First-principles data

r2SCAN+rVV10 gives monoclinic (P21/c) Hf0.5Zr0.5O2 with Sc on 6.25% of the cation sites and compensating vacancies on 1.56% of the O sites (clamped to the polar phase's (111) plane at -1% biaxial strain, in its own lowest orientation, one quasi-random Hf15Zr15Sc2O63 cell) (remark: not checked against measurements; the monoclinic phase is strongly distorted) a shortest edge of the pseudocubic cell of 5.059 Å, a middle edge of the pseudocubic cell of 5.161 Å and a longest edge of the pseudocubic cell of 5.350 Å.
PBEsol predicts that antipolar o-ZrO2 (Pbca) with Ce substituted at 6.25% of the cation sites (clamped to the polar phase's (001) plane at 0% biaxial strain, in its own lowest orientation, one quasi-random Zr30Ce2O64 cell) (remark: not checked against measurements) has a shortest edge of the pseudocubic cell of 5.054 Å, a middle edge of the pseudocubic cell of 5.077 Å and a longest edge of the pseudocubic cell of 5.274 Å.
r2SCAN predicts that the tetragonal polymorph of HfO2 (P42/nmc) with titanium replacing 12.5% of the host cations (stress-free, one quasi-random Hf28Ti4O64 cell) (remark: not checked against measurements; the tetragonal cell is distorted, and is tetragonal only on average) has a shortest edge of the pseudocubic cell of 5.037 Å, a middle edge of the pseudocubic cell of 5.049 Å and a longest edge of the pseudocubic cell of 5.244 Å.
PBEsol predicts that Hf0.5Zr0.5O2 in the monoclinic P21/c structure with 1.56% O-site vacancies, uncompensated (clamped to the polar phase's (001) plane at 0% biaxial strain, in its own lowest orientation, one quasi-random Hf16Zr16O63 cell) (remark: not checked against measurements) has a shortest edge of the pseudocubic cell of 5.034 Å, a middle edge of the pseudocubic cell of 5.241 Å and a longest edge of the pseudocubic cell of 5.260 Å.